Simulation summary

1. free-standing ZrO2 slab (parent phase: polar orthorhombic Pca21, orientation: (100), cation layers: 6), c is the polar axis, 3 O exchanged for 2 N, 1× per 26 Å² on each surface: r2SCAN+rVV10 (remark: not checked against measurements; the k-mesh can miss a band edge) ionization energy (IE) on the side with the higher vacuum energy 6.25 eV, lower of the two faces' vacuum levels minus the valence band edge energy 6.21 eV, EA (higher-vacuum-level surface) 3.16 eV, electron affinity relative to the lower of the film's two vacuum levels 3.12 eV, computed energy band gap (counting any surface states) 3.09 eV
2. free-standing HfO2 slab (parent phase: monoclinic P21/c, orientation: (001), cation layers: 6), double-sided NH3 adsorption, 1 per side per 26 Å² cell: one-shot HSE06 on r2SCAN+rVV10 orbitals and geometries (remark: this method missed its lab check; sensitive to the arrangement of H; the k-mesh can miss a band edge) ionization energy from the bulk VBM at the surface with the higher vacuum level 7.26 eV, depth of the bulk valence band maximum below the lower of the two surface vacuum levels 7.08 eV
3. a free-standing (011) film of 8 cation layers cut from polar orthorhombic (Pca21) Hf0.5Zr0.5O2, polar axis c, Hf and Zr in alternate planes, with 1 × (O replaced by NH) on each face per 37 Å² cell, faces named by its polarization as cut: HSE06 on r2SCAN+rVV10 geometries (remark: not checked against measurements; the film left that phase as it relaxed, and what it became depends on the search; sensitive to the arrangement of H; the k-mesh can miss a band edge) ionisation potential at the positive polar surface 5.99 eV, ionisation energy I of the surface with negative bound charge 6.01 eV, electron affinity (positive polarization face) 1.28 eV, depth of the conduction band minimum below the vacuum level of the negative polar face 1.31 eV, computed energy band gap (counting any surface states) 4.71 eV